Calculated properties

## Ac2SrH8 (space group Immm)
r²SCAN results
zz component of the Sr electric-field-gradient tensor in its principal axis system: 2.52 ×10²¹ V/m²
η_Q(Sr): 0.09
Sr NQCC (absolute value): 18.6 MHz
highest-frequency Sr NQR line: 3.09 MHz
zz component of the Ac electric-field-gradient tensor in its principal axis system: -10.2 ×10²¹ V/m²
η_Q(Ac): 0.49

## Mg2Sr3 (space group P4/mbm)
r²SCAN results
zz component of the Mg electric-field-gradient tensor in its principal axis system: -0.43 ×10²¹ V/m²
η_Q(Mg): 0.40
Mg NQCC (absolute value): 2.05 MHz
highest-frequency Mg NQR line: 0.598 MHz

## K2FeCl4 (space group P21)
r2SCAN+U+rVV10 results
zz component of the Fe electric-field-gradient tensor in its principal axis system: 19.2 ×10²¹ V/m²
η_Q(Fe): 0.11

## Al2SiSe (space group I-42d)
r²SCAN results
zz component of the Se electric-field-gradient tensor in its principal axis system: 0.85 ×10²¹ V/m²
η_Q(Se): 0.00